Within OFR2, MgLu3N (Pm-3m) is found to have a heat of formation of -0.81 eV/atom.